Calculated properties

Compound  Case  Method  Mean Born effective charge of Ta [e]  Mean Born effective charge of Zr [e]  Mean Born effective charge of O [e]  Mean Born effective charge of N [e]
tetragonal P42/nmc ZrO<sub>2</sub> co-doped with Ta on 12.5% of cation sites and N on 6.25% of anion sites  unstressed, disorder represented by a single Zr<sub>28</sub>Ta<sub>4</sub>O<sub>60</sub>N<sub>4</sub> quasirandom cell  r²SCAN+rVV10  6.04  5.48  -2.74  -3.21